Computed values

compound & space group & case & method & remark & Hf 4f core-level shift relative to the perfect crystal [eV] & initial-state Hf 4f binding-energy shift with respect to the pristine crystal [eV] & ΔE$_{B}$(Hf 4f) due to final-state effects (vs. the pristine host) [eV] \\
\hline
monoclinic HfO$_{2}$ & P2$_{1}$/c & Bi$_{\mathrm{Hf}}$, charge +1, atom: Hf with 7 O at 2.04 to 2.28 Å, 3.5 Å from the defect & r2SCAN ΔSCF & such values missed their lab check, which had only other elements; the frozen core may make Hf's shifts 10 to 20% too large & 0.23 & 0.25 & -0.02 \\
zircon-type HfSiO$_{4}$ & - & V$_{\mathrm{O}}$, charge 0, atom: Hf with 7 O at 2.10 to 2.25 Å, 2.1 Å from the defect & r2SCAN ΔSCF & such values missed their lab check, which had only other elements; the frozen core may make Hf's shifts 10 to 20% too large & -0.08 & 0.19 & -0.27 \\